Simulation summary

AgTlSe2 [R-3m] (+2.4% biaxial strain in the (11-20) plane) was studied in HSE06 hybrid DFT (remark: doubtful: the cells may differ in a second way, such as a distortion that only some of them made, so their differences needn't come from the stated change), where its lowest optical phonon at the zone centre (negative if imaginary) equals 16.02 cm⁻¹. Pt8Ag [I4/mmm, #139] (on the lattice of Pt8Cu) was studied in PET-OMat-S (machine-learned potential), where its lowest optical phonon at the zone centre (negative if imaginary) equals 94.80 cm⁻¹. Ti3IrPdIn3 [P-6, #174] was studied in PET-MAD-S 1.6 (machine-learned potential), where its lowest optical phonon at the zone centre (negative if imaginary) equals 77.94 cm⁻¹. Within r2SCAN meta-GGA, magnesium indium telluride (MgIn2Te4) [I-42m, #121] is found to have a lowest optical phonon at the zone centre (negative if imaginary) of 50.26 cm⁻¹. MgBi2Te4 [R-3m, #166] was studied in rVV10, where its lowest optical phonon at the zone centre (negative if imaginary) equals 28.63 cm⁻¹. InAl2GaBAs5 [Cm, #8] was studied in MACE-MPA-0 (machine-learned potential), where its lowest optical phonon at the zone centre (negative if imaginary) equals 50.39 cm⁻¹. FrAgHgS2 [I-4m2, #119] was studied in GGA-PBEsol, where its lowest optical phonon at the zone centre (negative if imaginary) equals 23.00 cm⁻¹. Within PET-MAD-S 1.6 (machine-learned potential), Ta2AlC MAX phase [P6_3/mmc, #194] is found to have a lowest optical phonon at the zone centre (negative if imaginary) of 56.77 cm⁻¹. Within r²SCAN+D3(BJ), Ag2ZrCl6 [R-3] (+2% biaxial strain in the (0001) plane) is found to have a lowest optical phonon at the zone centre (negative if imaginary) of 28.43 cm⁻¹. Within r2SCAN meta-GGA, ZrSi3CGe3 [Pmm2, #25] is found to have a lowest optical phonon at the zone centre (negative if imaginary) of -41.17 cm⁻¹. Within r2SCAN meta-GGA, CaZnSn [P63mc] (at 1 GPa) is found to have a lowest optical phonon at the zone centre (negative if imaginary) of 92.44 cm⁻¹. ordered Mg0.25Cd0.75O [P-43m, #215] was studied in HSE06 hybrid DFT, where its lowest optical phonon at the zone centre (negative if imaginary) equals 86.86 cm⁻¹. ordered CdSe0.5Te0.5 [I-42d, #122] was studied in r2SCAN meta-GGA, where its lowest optical phonon at the zone centre (negative if imaginary) equals 38.50 cm⁻¹. Within MACE-MPA-0 (machine-learned potential), Co3NiRu4 [Im-3m] is found to have a lowest optical phonon at the zone centre (negative if imaginary) of -150.7 cm⁻¹. SrZrAs2O8 [C2/m, #12] (at 4 GPa) was studied in r2SCAN meta-GGA, where its lowest optical phonon at the zone centre (negative if imaginary) equals -60.37 cm⁻¹, its mean electronic relative permittivity equals 3.242 and its long-wavelength refractive index (mean over directions) equals 1.801. Hf3Rh [Fm-3m, #225] (on the lattice of Nb3Rh) was studied in HSE06 hybrid DFT, where its lowest optical phonon at the zone centre (negative if imaginary) equals 132.1 cm⁻¹.